Calculated properties

crystal	space group	case	theory	result
PdZn2In	P63/mmc	-	DFT (r2SCAN)	Pd 4d PDOS at EF (states/eV/Pd atom) 0.13; Zn 3d PDOS at EF (states/eV/Zn atom) 0.006; In 5s PDOS at EF (states/eV/In atom) 0.056; In 5p PDOS at EF (states/eV/In atom) 0.44
Zr4SbAs2P	No. 187	-	DFT (r2SCAN)	occupation n_4d per Zr atom 3.1; band center ε_4d − EF of occupied Zr states -2.96 eV; occupation n_5s per Sb atom 1.5; band center ε_5s − EF of occupied Sb states -9.90 eV; occupation n_5p per Sb atom 3.6; band center ε_5p − EF of occupied Sb states -3.13 eV
Ca3MgAl8	No. 160	-	DFT (r2SCAN)	elastic shear modulus 36.9 GPa; modulus of elasticity 92.3 GPa; Poisson ratio (ν) 0.25; density ρ 2.43 g/cm³; bulk modulus of elasticity 62.1 GPa; Ranganathan–Ostoja-Starzewski anisotropy index 0.04
Ba3TeO4Cl2	Amm2	-	DFT (r2SCAN)	occupation n_3p per Cl atom 5.8; chlorine 3p band centre (filled states only, valence band top at zero) -2.46 eV; occupation n_2p per O atom 5.2; oxygen 2p band centre (filled states only, valence band top at zero) -1.77 eV
CoRuAs6	No. 12	Mössbauer signal from 99Ru nuclei	DFT (r2SCAN)	Ru Mössbauer isomer shift with respect to ruthenium metal -0.33 mm/s; Mössbauer quadrupole coupling of ruthenium 0.55 mm/s; main component Vzz of the EFG tensor at Ru 7.13 ×10²¹ V/m²; (Vxx − Vyy)/Vzz at the Ru site 0.25
Pd12PtCu6	No. 148	-	DFT (r2SCAN)	main component Vzz of the EFG tensor at Cu 0.63 ×10²¹ V/m²; (Vxx − Vyy)/Vzz at the Cu site 0.54; magnitude of CQ(Cu) 3.34 MHz; highest nuclear quadrupole resonance frequency of copper 1.75 MHz
Mn15O28	No. 2	-	r2SCAN+U	conduction-band effective mass at 2° to the b direction 1.0 m_0; electron effective mass at 9° from the normal to the ab plane 7.3 m_0; electron effective mass at 11° from the normal to the bc plane 10 m_0
MgPd3Sn2	No. 12	-	DFT (r2SCAN)	Pd 4d PDOS at EF (states/eV/Pd atom) 0.16; Sn 5s PDOS at EF (states/eV/Sn atom) 0.060; Sn 5p PDOS at EF (states/eV/Sn atom) 0.40
PtAg4Au7	P-1	-	DFT (r2SCAN)	average volume of platinum atoms by Bader partitioning 18.2 Å^3; average volume of silver atoms by Bader partitioning 15.4 Å^3; average volume of gold atoms by Bader partitioning 18.0 Å^3
BaMnTcO6	No. 149	-	r2SCAN+U	atomic volume 14.3 Å^3/atom
alpha2-Ti3Ga	-	-	DFT (r2SCAN)	stiffness matrix element C11 194 GPa; stiffness matrix element C12 104 GPa; stiffness matrix element C13 71.2 GPa; stiffness matrix element C33 248 GPa; stiffness matrix element C44 66.1 GPa
Y5SeS5	No. 12	-	DFT (r2SCAN)	C_abs/V of a small sphere in water (400–700 nm) 19 μm²/μm³; C_abs/V of a small sphere in water (700–1350 nm) 28 μm²/μm³